Calculated properties

When Ba1 Co2 Si2 [I4/mmm] is calculated with r²SCAN-L (remark: doubtful: it includes the strain energy of another functional's geometry), the formation enthalpy is -0.45 eV per atom.
When a (100) film of MgMnGe (about 8 Å thick, with Ga for the outermost Mg) is calculated with PBEsol, the mean NN distance is 2.528 Å, the thickness between the outermost atoms is 6.108 Å and the minimum distance d_min from a substitution site to any atom in the rest of the slab is 2.702 Å.
When LaY2Fe9 [R-3m] is calculated with MACE-MPA-0 (machine-learned potential), the formation enthalpy is -0.02 eV per atom.
When the (001) surface of CaAg4P2 [P42/mnm] (4.1 Å film) is calculated with HSE06, the calculated smallest direct gap is 1.210 eV.
We ran HSE06 on As at the O position (As_{O}) in bixbyite yttrium(III) oxide (1 in 24) and found that its a-axis length is 10.68 Å and its per-atom volume change ΔV/V0 is 2.663 %.
We ran r²SCAN on Ca1 Cu1 Ga2 Sn1 [C2] and found that its DOS within ~0.4 eV of EF is 0.208 states/eV per atom.
When a neutral Rh vacancy (V_{Rh}) (site 1 of 3) in Pt2 Rh5 [I4/mmm] (35-atom cell) is calculated with HSE12s, the DOS within ~0.4 eV of EF is 0.948 states/eV per atom.
We ran LDA on the (010) wolframite-type gallium tantalate surface (16.7 Å film) (remark: doubtful: it includes the strain energy of another functional's geometry) and found that its surface energy is 1.64 J/m2.